Calculated properties

According to HSE, wurtzite Zn0.67Mg0.33O with In on 4.17% of the cation sites and compensating vacancies on 2.08% of the cation sites (stress-free, one quasi-random Zn29Mg16In2O48 cell) (remark: the same calculation in r2SCAN+rVV10 missed its lab check) has a high-frequency dielectric constant perpendicular to the c axis of 3.34 and an ε_zz^∞ (z ∥ c) of 3.39.
According to HSE, Sn-doped wurtzite ZnO with Sn on 2.08% of cation sites and charge-compensating vacancies on 2.08% of cation sites (cell and ions relaxed to zero stress, single Zn46SnO48 SQS cell) (remark: the same calculation in r2SCAN+rVV10 missed its lab check) has a high-frequency dielectric constant perpendicular to the c axis of 3.71 and an ε_zz^∞ (z ∥ c) of 3.77.
At the LDA level, lithium- and tantalum-codoped wurtzite GaN, with 4.17% and 4.17% of cation sites occupied, respectively (cell and ions relaxed to zero stress, single Ga44Li2Ta2N48 SQS cell) (remark: the same calculation in r2SCAN+rVV10 missed its lab check) shows a high-frequency dielectric constant perpendicular to the c axis of 5.82 and an ε_zz^∞ (z ∥ c) of 6.05.
According to r²SCAN, beryllium- and silicon-codoped wurtzite GaN, with 4.17% and 4.17% of cation sites occupied, respectively (cell and ions relaxed to zero stress, single Ga44Be2Si2N48 SQS cell) (remark: the same calculation in r2SCAN+rVV10 missed its lab check) has a high-frequency dielectric constant perpendicular to the c axis of 5.28 and an ε_zz^∞ (z ∥ c) of 5.44.